Task: estimate the r2SCAN meta-GGA result for Y2Mg3Ag4 (P-3m1).
Answer: interband ε2 (3 eV) 8.4 and interband ε2 (5 eV) 5.3

Task: estimate the r2SCAN meta-GGA result for BaCu2Ag (R-3m, No. 166).
Answer: interband ε2 (3 eV) 5.8 and interband ε2 (5 eV) 3.6

Q: What does r2SCAN meta-GGA give for Ca2Tl2N (P-3m1, No. 164)?
A: The interband ε2 (3 eV) is 19 and the interband ε2 (5 eV) is 3.0.

Task: estimate the r2SCAN meta-GGA result for SrPd3Si2 (P6/mmm, No. 191).
Answer: interband ε2 (0.5 eV) 63, interband ε2 (0.75 eV) 41, interband ε2 (1 eV) 25, interband ε2 (1.25 eV) 14, interband ε2 (1.5 eV) 13 and interband ε2 (2 eV) 11

Task: estimate the r2SCAN meta-GGA result for CaLaNiAu (Amm2).
Answer: interband ε2 (0.5 eV) 57, interband ε2 (0.75 eV) 42, interband ε2 (1 eV) 29, interband ε2 (1.25 eV) 23, interband ε2 (1.5 eV) 20 and interband ε2 (2 eV) 15

Task: estimate the r2SCAN meta-GGA result for Mg6AlSn (P4/mmm).
Answer: interband ε2 (0.5 eV) 49, interband ε2 (0.75 eV) 21, interband ε2 (1 eV) 51, interband ε2 (1.25 eV) 43, interband ε2 (1.5 eV) 38 and interband ε2 (2 eV) 28

Q: What does r2SCAN meta-GGA give for Ca5Pd4 (C2/m, No. 12)?
A: The interband ε2 (3 eV) is 7.4 and the interband ε2 (5 eV) is 3.9.

Q: What does r2SCAN meta-GGA give for Sr3Pd2P4 (C2/m, No. 12)?
A: The interband ε2 (0.5 eV) is 9.4, the interband ε2 (0.75 eV) is 11, the interband ε2 (1 eV) is 10, the interband ε2 (1.25 eV) is 8.0, the interband ε2 (1.5 eV) is 7.2 and the interband ε2 (2 eV) is 8.2.

Task: estimate the r2SCAN meta-GGA result for Ca2Au4Zn5 (Fmmm).
Answer: interband ε2 (3 eV) 7.2 and interband ε2 (5 eV) 4.6

Task: estimate the r2SCAN meta-GGA result for Sr2Pd2In (Fdd2, No. 43).
Answer: interband ε2 (0.5 eV) 70, interband ε2 (0.75 eV) 61, interband ε2 (1 eV) 40, interband ε2 (1.25 eV) 28, interband ε2 (1.5 eV) 20 and interband ε2 (2 eV) 11

Q: What does r2SCAN meta-GGA give for La3Mg2Pd2Si4 (Immm, No. 71)?
A: The interband ε2 (3 eV) is 13 and the interband ε2 (5 eV) is 8.4.

Task: estimate the r2SCAN+rVV10 result for Y6Te5Se (C2/m).
Answer: interband ε2 (0.5 eV) 50, interband ε2 (0.75 eV) 62, interband ε2 (1 eV) 44, interband ε2 (1.25 eV) 20, interband ε2 (1.5 eV) 10 and interband ε2 (2 eV) 5.1